Within rev-vdW-DF2//r²SCAN+rVV10, the reaction H* → H(g) (desorption of a radical) at a surface Ga atom on otherwise clean (110)-oriented GaSb surface (next to an unterminated Sb atom, 1.58 nm² supercell) (remark: not checked against measurements) is found to have a desorption energy of 1.93 eV.